Computed values

HSE06 on r2SCAN geometries gives a Zn atom (bonded to 4 O; to 3 O without the defect; 2.45 Å from the defect) at interstitial H (charge -1; as a hydroxyl; nearest metals Zn at 2.5 Å, In at 2.5 Å, In at 2.6 Å, Zn at 2.6 Å and In at 3.6 Å) in low-density a-InGaZnO<sub>4</sub> (ρ = 5.24 g/cm³) (remark: such values missed their lab check; a learned potential made the glass; metals trap two of the electrons, and in HSE06 such forms are almost never as stable as charge +1; includes a lasting rearrangement of the glass) a QCC C_Q for Zn-67 of -12.9 MHz.